DFT results

At the PW6B95-D3(BJ)//ωB97X-D3(BJ) level, the reactant complex of the gas-phase protolysis SiH3N(CH3)2 + HCOOH → SiH2(N(CH3)2)(OCHO) + H2 (S = 0) (remark: not checked against measurements) shows an enthalpy at 298 K with respect to the infinitely separated reactants of -31.6 kJ/mol.
At the ωB97M-V//ωB97X-D3(BJ) level, an intermediate in the gas-phase ligand-exchange reaction MoI₄ + Al(CH₃)₂Cl → MoClI₃ + Al(CH₃)₂I (triplet state, old and new bonds both present) (remark: not checked against measurements) shows an enthalpy at 298 K with respect to the infinitely separated reactants of -63.9 kJ/mol.
At the PBE0-D3(BJ)//ωB97X-D3(BJ) level, the initial complex of MoF₆ with AlH(CH₃)₂ on the gas-phase ligand-exchange pathway to MoHF₅ + Al(CH₃)₂F (S = 0) (remark: not checked against measurements) shows an enthalpy at 298 K with respect to the infinitely separated reactants of -19.8 kJ/mol.
At the ωB97M-V//ωB97X-D3(BJ) level, the reactant complex of the gas-phase reaction Ru(cyclo[CHCHCHCHN])(EtCp) + Si(OH)4 → Ru(cyclo[CHCHCHCHN])(OSi(OH)3) + EtCpH (singlet; second reactant: a molecular model of a silanol, in a model with no Si-H; surface modeled: silica; EtCpH: 1-ethylcyclopentadiene) (remark: not checked against measurements) shows an enthalpy at 298 K with respect to the infinitely separated reactants of -51.1 kJ/mol.
According to PBE0-D3(BJ)//ωB97X-D3(BJ), the reactant complex of the gas-phase ligand exchange ScCp2Cl + BH3 → ScHCp2 + BH2Cl (S = 0) (remark: not checked against measurements) has an enthalpy at 298 K with respect to the infinitely separated reactants of -77.6 kJ/mol.
At the ωB97M-V//ωB97X-D3(BJ) level, the reactant complex of the gas-phase ligand exchange Pt(CH3)2(cod) + BH3 → PtH(CH3)(cod) + BH2CH3 (singlet; cod: 1,5-cyclooctadiene) (remark: not checked against measurements) shows an enthalpy at 298 K with respect to the infinitely separated reactants of -36.2 kJ/mol.
At the PW6B95-D3(BJ)//ωB97X-D3(BJ) level, the reactant complex of the gas-phase oxidative addition Mo(CH2CHCH2)Cp(CO) + Si2H6 → Mo(CH2CHCH2)(SiH3)2Cp(CO) (S = 0) (remark: not checked against measurements) shows an enthalpy at 298 K with respect to the infinitely separated reactants of -125.8 kJ/mol.
According to PW6B95-D3(BJ)//ωB97X-D3(BJ), the product complex of the gas-phase silylation Cu(hfac)(vtms) + SiH4 → Cu(SiH3)(vtms) + Hhfac (singlet; Hhfac: hexafluoroacetylacetone (enol), hfac: hexafluoroacetylacetonate, vtms: vinyltrimethylsilane, SiC5H12) (remark: not checked against measurements) has an enthalpy at 298 K with respect to the infinitely separated reactants of 106.2 kJ/mol.
At the ωB97M-V//ωB97X-D3(BJ) level, the pre-reactive complex for the protonolysis reaction Al(CH₃)₂Cl + HCOOH → Al(HCOO)(CH₃)Cl + CH₄ in the gas phase (S = 0) (remark: not checked against measurements) shows an enthalpy at 298 K with respect to the infinitely separated reactants of -111.6 kJ/mol.
According to PBE0-D3(BJ)//ωB97X-D3(BJ), an intermediate of the gas-phase reaction HfCpCl3 + HOSiH2OSiH2OH → Hf(OSiH2OSiH2OH)Cl3 + CpH (singlet, whose only reacting bonds are the old Hf-C and the old H-O and the new Hf-O and the new H-C; path: direct proton transfer from the second OH; second reactant: a molecular model of a pair of neighbouring silanols; surface modeled: silica) (remark: not checked against measurements) has an enthalpy at 298 K with respect to the infinitely separated reactants of -67.5 kJ/mol.
At the r2SCAN-D4//ωB97X-D3(BJ) level, an intermediate of the gas-phase ligand exchange Al(CH3CH(CH3)O)(CH3)2 + SiH2Cl2 → Al(CH3)2Cl + SiH2ClOCH(CH3)2 (singlet state, off-pathway, with both old and new bonds present) (remark: not checked against measurements) shows an enthalpy at 298 K with respect to the infinitely separated reactants of -61.9 kJ/mol.
According to ωB97M-V//ωB97X-D3(BJ), an intermediate of the gas-phase ligand exchange Al(CH3)3 + AlH3 → AlH(CH3)2 + AlH2(CH3) (singlet, with both the old and the new bonds) (remark: not checked against measurements) has an enthalpy at 298 K with respect to the infinitely separated reactants of -114.8 kJ/mol.